Simulation summary

* Al-site Zn at the [1-10] symmetric tilt Σ3 (111) grain boundary in CsCl-type NiAl, most stable site, solute coverage of 1 atom per 0.57 nm²: r²SCAN minimum Zn-Ni distance from the solute 2.37 Å, minimum Zn-Al distance from the solute 2.80 Å, Bader charge of the zinc solute 0.13 e, V_Voronoi of the Zn solute 11.8 Å^3